Simulation summary

ωB97X-D3(BJ) run on gaseous ZnCl(OCH2CF3)⁻, doublet, anion of: chloro(2,2,2-trifluoroethoxo)zinc finished: Zn Hirshfeld charge = 0.09 e, Cl Hirshfeld charge = -0.49 e, Hirshfeld charge on the 2,2,2-trifluoroethoxo ligand = -0.60 e, Hirshfeld spin population on the Zn atom = 0.84, Hirshfeld spin population on the Cl atom = 0.09, Hirshfeld spin population on the 2,2,2-trifluoroethoxo ligand = 0.07
r2SCAN+rVV10 run on La on W's site in free-standing monolayer 2H-WSe2 (remark: such values missed their lab check) finished: (−/2−) double acceptor level above the valence band = 1.61 eV, (−/2−) double acceptor level below the conduction band = 0.09 eV, absolute (-1/-2) transition level (vacuum level = 0) = -3.73 eV
transition-state theory on optB88-vdW//r2SCAN+rVV10 run on amorphous HfO2 surface bearing 6.7 OH groups per nm², reaction O-H* + Ru(EtCp)2 → O-Ru(EtCp)* + EtCpH (Ru(EtCp)2 = bis(ethylcyclopentadienyl)ruthenium) at a full inhibitor layer of (dimethylamino)trimethylsilane (bound by SiMe3(NMe2) + H* → SiC3H9* + C2H7N; 2.5 per nm²), less one molecule per cell,, 1.19 nm² cell, gas at 10 Pa (remark: not checked against measurements; from a constrained structure, not a true saddle; one patch of a glass that a learned potential made; with estimated vibrations) finished: log10 of the net rate per site in s⁻¹ at 150 °C, for this reaction in the absence of competing ones = -15.0, log10 of the net rate per site in s⁻¹ at 250 °C, for this reaction in the absence of competing ones = -12.1, log10 of the net rate per site in s⁻¹ at 350 °C, for this reaction in the absence of competing ones = -10.5
ωB97M-V//r2SCAN+rVV10 run on amorphous Ta2O5 surface bearing 4.7 OH groups per nm², reaction O-H* + RuCp2 → O-Ru(C5H5)* + CpH (RuCp2 = bis(cyclopentadienyl)ruthenium), 1.27 nm² cell (remark: not checked against measurements; one patch of a glass that a learned potential made; the slab has a lower form) finished: energy change of reaction from isolated reactants to adsorbed products = -0.02 eV, reaction energy to the fully separated products, referenced to the separated reactants = 1.29 eV, energy of desorption of the volatile product = 1.32 eV
RPBE ΔSCF on r2SCAN+rVV10 geometries run on bare RuAl(110), surface Al atom (bonded to 6 Ru and 3 Al, and to 2 C and Ru of the adsorbate; 0.1 Å below the adsorbate-free surface's top heavy atom) beside intact adsorbed tricarbonyl(1,3-cyclohexadiene)ruthenium, coverage 1.00 per nm² (remark: its lab check passed, but had no case like this; its calibration, in a metal, may not carry over) finished: Al 2p3/2 core-electron binding energy (CEBE) from EF on a scale anchored to one measured line = 72.45 eV
transition-state theory on PBE0-D3(BJ) run on gas-phase reaction Rh(tfac)3 + H2 → RhH(tfac)2 + Htfac, tfac: trifluoroacetylacetonato (remark: not checked against measurements; oxidative addition wasn't searched) finished: decadic logarithm of the rate per molecule (s⁻¹) at T = 200 °C with 100 Pa of the co-reactant = -12.3, decadic logarithm of the rate per molecule (s⁻¹) at T = 300 °C with 100 Pa of the co-reactant = -9.3, decadic logarithm of the rate per molecule (s⁻¹) at T = 400 °C with 100 Pa of the co-reactant = -7.2
ωB97M-V//ωB97X-D3(BJ) run on gaseous Ta(NtBu)(NMe2)3, name: (tert-butylimido)tris(dimethylamido)tantalum finished: E(cation//cation) − E(cation//neutral) = -0.32 eV
transition-state theory on optB88-vdW//r2SCAN+rVV10 run on bare Pt(111) surface, reaction BuSH → SBu* + H* (by S-H scission; BuSH = butanethiol), 1.07 nm² cell, gas at 10 Pa (remark: r2SCAN+rVV10 missed its lab check on sticking probabilities; its electronic state is in doubt) finished: log10 of the net rate per site in s⁻¹ at 150 °C, for this reaction in the absence of competing ones = 4.4, log10 of the net rate per site in s⁻¹ at 250 °C, for this reaction in the absence of competing ones = 4.4, log10 of the net rate per site in s⁻¹ at 350 °C, for this reaction in the absence of competing ones = 4.3, log10 of the net rate per site in s⁻¹ at 450 °C, for this reaction in the absence of competing ones = 4.3
rev-vdW-DF2 run on atomic phosphorus overlayer on the molybdenum (110) surface, 1.12 nm² cell (remark: at best metastable in rev-vdW-DF2) finished: integral formation energy per adsorbate at 16.9 nm⁻², PH3(g)/H2(g) references = -1.08 eV
RPBE on rescaled r2SCAN geometries run on ZrN (zirconium nitride) (Fm-3m, #225), Cl trapped at a vacancy of N, Cl next to 6 Zr and 12 N, including the vacancy's formation, Cl taken from HCl with release of H2, removed N referred to the pure element (remark: not checked against measurements) finished: E_sol (no ZPE) = 4.93 eV, ZPE-corrected solution energy (ZPE from r2SCAN) = 4.95 eV
transition-state theory on HSE06-D3(BJ)//r2SCAN+rVV10 with a CCSD(T) cluster correction run on Si(111) with one F on each top Si atom, etch step (*Si)3Si• + CH3Cl(g) → (*Si)3SiCl + CH3(g) (the dangling bond taking Cl from CH3Cl), 1.15 nm² cell (remark: this method missed its lab check on barriers; semilocal DFT tends to lower or remove radicals' barriers) finished: log10 of the rate of passing over the activation barrier in s⁻¹ per available site, gas reactant at 1 Torr, 25 °C = -0.7, log10 of the rate of passing over the activation barrier in s⁻¹ per available site, gas reactant at 1 Torr, 250 °C = 1.0, log10 of the rate of passing over the activation barrier in s⁻¹ per available site, gas reactant at 1 Torr, 600 °C = 2.1, log10 k (k in s⁻¹) at 25 °C, starting from the adsorbed state = 4.8, log10 k (k in s⁻¹) at 250 °C, starting from the adsorbed state = 8.1, log10 k (k in s⁻¹) at 600 °C, starting from the adsorbed state = 10.0
LAK on r2SCAN geometries run on amorphous In-Ga-Zn oxide (In:Ga:Zn = 3:2:1), O atom (bonded to 2 In, 1 Ga and 1 Zn; 3.77 Å from the defect) at an O vacancy holding one H (charge +1; as H on metal; the missing O was bonded to 2 In and 2 Ga; nearest metals Ga at 2.1 Å, In at 2.2 Å, In at 2.2 Å, Ga at 2.4 Å and In at 3.5 Å) (remark: such values missed their lab check; a learned potential made the glass) finished: NQCC C_Q for ¹⁷O = 1.93 MHz
r²SCAN run on 4H-SiC (P63mc, #186), Fe_i defect, net spin 3 μB at charge +1 and 2 μB at charge 0, in a metastable form at charge +1 (remark: the carrier changes its orbital on the way; such barriers missed their lab check, and real ones can be far lower) finished: activation barrier for capture of an electron at charge +1, Marcus model = 1.11 eV, Marcus barrier for hole capture in charge state 0 = 0.39 eV
harmonic transition-state theory on optB88-vdW//rev-vdW-DF2 run on the reaction Zn(C2H5)* + WCl5* → Zn(C2H5)Cl* + WCl4* on W(110) (remark: the same calculation in rev-vdW-DF2 missed its lab check on barriers; close to its periodic image, so may depend on the cell's size; only an estimate, as no saddle converged; a reactant or product has no intact minimum) finished: log10 of the forward rate constant in s⁻¹ at 200 °C, per site at unit coverages = 3.9, log10 of the forward rate constant in s⁻¹ at 300 °C, per site at unit coverages = 5.3, log10 of the forward rate constant in s⁻¹ at 400 °C, per site at unit coverages = 6.3
RPBE + a Boltzmann size-effect model run on Ni-Ga compound Ni2Ga3 (P-3m1, #164), averaged over orientations, single crystal with fully diffuse surfaces (remark: not checked against measurements; its bulk resistivity comes from a calculation that missed its lab check) finished: thin-film resistivity at 295 K and 5 nm thickness = 23.0 μΩ cm, thin-film resistivity at 295 K and 10 nm thickness = 16.5 μΩ cm, thin-film resistivity at 295 K and 20 nm thickness = 12.9 μΩ cm, thin-film resistivity at 295 K and 50 nm thickness = 10.6 μΩ cm
rev-vdW-DF2 run on CH3CH adsorbed on the Si-terminated CoSi2(111) surface finished: nearest surface Si distance from adsorbate C = 1.85 Å, nearest surface Co distance from adsorbate C = 2.11 Å, C–H bond length in the adsorbate = 1.10 Å, C-C bond length of the adsorbed species = 1.51 Å
ωB97M-V//ωB97X-D3(BJ) run on dissociative electron attachment to gas-phase PCl5 yielding Cl⁻ and PCl4 (remark: not checked against measurements) finished: thermodynamic energy threshold E_thr at 0 K = -1.22 eV
r2SCAN+rVV10 run on polar orthorhombic (Pca21) ZrO2 with Ge on 3.12% of the cation sites and uncompensated vacancies on 1.56% of the O sites, stress-free, one quasi-random Zr31GeO63 cell, uniform polarization reversal through the tetragonal structure finished: mean anion displacement relative to the cations = 0.508 Å, path-averaged effective charge of an anion = -2.01 e
scalar-relativistic r2SCAN run on pair of neutral Mn and Sb atoms in vacuum, lowest electronic state found, classical scattering by the repulsive part of the potential, by centre-of-mass energy (remark: not checked against measurements) finished: transport cross section at 100 eV = 4.55 Å², transport cross section at 300 eV = 2.81 Å², transport cross section at 1000 eV = 1.47 Å², transport cross section at 3000 eV = 0.776 Å²
binary-encounter-Bethe (BEB) theory on Hartree-Fock orbitals with an ωB97M-V threshold run on gaseous CNMe, name: methyl isocyanide finished: maximum total electron-impact ionization cross section = 5.96 Å²
transition-state theory on RPBE//r2SCAN+rVV10 run on amorphous SiO2 surface bearing 4.1 OH per square nanometer, etch step (*O)2SiF2 + CH2F2(g) → (*O)SiF3 + *OCH2F (CH2F2 breaking the Si-O back bond; once the site has reacted with 1 HF), at the Si that starts bonded to F at 1.57, F at 1.58, O at 1.60 and O at 1.61 Å, whose 1.61 Å bond breaks, 1.45 nm² cell (remark: r2SCAN+rVV10 missed its lab check on barriers; one patch of a glass that a learned potential made; one site of one small amorphous model; the surface is metastable, as it has a lower form) finished: log₁₀[r(1 Torr, 25 °C)/s⁻¹] for reaction from the gas phase (r per free site) = -42.9, log₁₀[r(1 Torr, 250 °C)/s⁻¹] for reaction from the gas phase (r per free site) = -23.9, log₁₀[r(1 Torr, 600 °C)/s⁻¹] for reaction from the gas phase (r per free site) = -13.6
HSE06 ΔSCF on r2SCAN+rVV10 geometries run on hydroxylated (010) face of beta-Ga2O3 bearing 5.8 terminal and 5.8 bridging OH groups per square nanometer, N atom (in C6H18HfN3; bonded to 2 C and Hf, and to Ga of the surface) of the adsorbed product of the step O-H* + Hf(NMe2)4 → O-Hf(NMe2)3* + HNMe2, coverage 0.73 per nm² (remark: its lab check passed, but had no case like this; the product may have lower forms) finished: N 1s binding energy (referenced to the vacuum level of the adsorbate-free surface, calibrated to one measured line) = 402.76 eV
HSE run on vacancy-compensated In-doped ZrO2 (monoclinic, P21/c) with 12.5% In on cation sites and 3.12% vacancies on O sites, stress-free, one quasi-random Zr28In4O62 cell (remark: not checked against measurements) finished: tr(ε∞)/3 = 4.39
ωB97M-V/SMD//B3LYP-D4 with no outer waters and a literature proton hydration energy run on [Co(NH3)2(H2O)4]2+ = [Co(NH3)2(OH)(H2O)3]+ + H+ (aqueous) (remark: this method missed its lab check; the method's mean absolute error on like measurements is 4.1 log units) finished: acid dissociation exponent at 25 °C = 9.5, standard Gibbs free energy change for the reaction at 25 °C = 54.5 kJ mol⁻¹
r2SCAN+rVV10 run on amorphous Al2O3 surface bearing 7.2 OH groups per nm², full inhibitor layer of ethanethiol (bound by EtSH + OH* → C2H5S* + H2O), 1.11 nm² cell, 4.5 molecules per nm² (remark: this method missed its lab check on layers' densities and losses; one patch of a glass that a learned potential made; the full layer is unfavourable at 200 °C and 100 Pa; the slab has a lower form) finished: mean reaction energy, ΔE_rxn, per molecule = 0.22 eV, reaction energy for re-adsorption of the most weakly bound molecule = 0.13 eV
CCSD(T)//ωB97X-D3(BJ) run on dissociative electron attachment to gas-phase CHF2CHF yielding F⁻ and CHF2CH, parent molecule: 1,2,2-trifluoroethyl radical (remark: not checked against measurements) finished: thermodynamic energy threshold E_thr at 0 K = 1.79 eV
RPBE//rev-vdW-DF2 run on the reaction Ti(N(CH3)2)* → Ti(CH3NCH2)* + H* on Al-terminated Al3Ti(110) (remark: the program warned about an electronic state; the barrier may be too low, as DFT didn't follow the whole path) finished: forward barrier Ea,fwd, referenced to the adsorbed reactant = 0.62 eV
r2SCAN+rVV10 run on regular Si-O bond near the interface of SiO2 on Si0.75Ge0.25(001) strained to Si, 0.6 Å into the Si0.75Ge0.25 from interface 1, total charge 0, reaction: Si-O + H2 → Si-H + H-O (remark: one path at one site in one model; not checked against measurements) finished: transition-state energy relative to the isolated neutral site and gas-phase H2 = 2.47 eV, EFS − E(site⁰) − E(H2, gas) = 1.87 eV
r2SCAN+rVV10 run on otherwise clean Si(111)-2×2 with adatoms, reaction Cl* + H* → HCl(g) (recombinative desorption) at an adatom and the nearest rest atom (Ge-Cl and Ge-H), 1.54 nm² cell (remark: this method missed its lab check on barriers) finished: energy barrier = 1.73 eV, backward barrier from the adsorbed products = 0.07 eV
r²SCAN run on O interstitial in amorphous In-Ga-O (In:Ga = 3:1), at a site where it rests at charge 0 as a peroxide ion, with O bonded to Ga at 2.07 Å, In at 2.25 Å, In at 2.61 Å, and O bonded to In at 2.05 Å, In at 2.19 Å, Fermi level at the conduction band minimum, against ½O2 (remark: a learned potential made the glass; not checked against measurements, and a related check on crystals missed; one site in one model) finished: energy of formation for charge state 0 = 0.91 eV, energy of formation for charge state -2 = 0.24 eV
HSE06 on r2SCAN geometries run on SnO2:Mo (P42/mnm, 4.17% of the Sn sublattice, [Mo] = 1.1×10²¹ cm⁻³), periodic array of neutral dopants, at the undoped r2SCAN lattice, no spin-orbit coupling (remark: not checked against measurements) finished: projection of the CBM state onto Mo = 0.8 %, spin splitting at the bottom of the conduction band (E_minority − E_majority) = 0.013 eV
r2SCAN+rVV10 run on wurtzite ZnO doped with 8.33% Ca on the cation sites, (0001) film at +2% biaxial strain, one quasi-random Zn44Ca4O48 cell finished: effective coordination of Zn atoms = 4.0, mean bond length at Zn sites = 1.984 Å, effective coordination of Ca atoms = 4.2, mean bond length at Ca sites = 2.225 Å, effective coordination of O atoms = 3.9, mean bond length at O sites = 1.993 Å